Compound  Symmetry  System  Theory  Remark  Result
ordered InTe0.25Se0.25S0.5  P3m1  -  DFT (LDA)  doubtful: it includes the strain energy of another functional's geometry  heat of formation -0.5 eV per atom
ordered Ga0.5Al0.5As0.5Sb0.5  Pmm2  -  mBJ  -  calculated band gap E_g 0.8 eV
rock-salt holmium monoarsenide  -  -1.5% biaxial strain in the (110) plane  revTPSS  not the ground state  magnetization M 2.0 μB per atom
orthorhombic palladium disulfide  Pbca  -0.5% biaxial strain in the (001) plane  rev-vdW-DF2  doubtful  density of states within about 0.4 eV of the Fermi energy 0.142 states/eV per atom
NiPdGe2  Pmn21  -3% biaxial strain in the (001) plane  r²SCAN+rVV10  -  density of states within about 0.2 eV of the Fermi energy 0.330 states/eV per atom
Rb2GeS3  C2/m  +4.5% biaxial strain in the (001) plane  DFT-PBEsol  -  maximum first-shell bond length around germanium 2.306 angstrom; strain perpendicular to the (001) plane -2.456 %
ordered In1.5Al0.5O3  R3  -2.4% uniaxial strain along [0001], other dimensions held  SevenNet-l3i5 (machine-learned potential)  -  strain energy 4.966 meV atom⁻¹; uniaxial stress (+ tensile, − compressive) -5.597 GPa
ordered Sn0.5Si0.5O2  C2221  +2% biaxial strain in the (001) plane  DFT-PBEsol  -  maximum first-shell bond length around oxygen 1.645 angstrom